Computed values

Q: What does RPBE//r²SCAN+rVV10 give for the reaction Mo(NtBu)2(NMe2)2 → C12H29MoN4* + H* (by C-H scission; Mo(NtBu)2(NMe2)2 = bis(tert-butylimido)bis(dimethylamido)molybdenum) on bare Ru(0001) (1.57 nm² cell) (remark: not checked against measurements)?
A: The energy of the adsorbed products relative to the separated reactants, with surface annealing is 0.18 eV.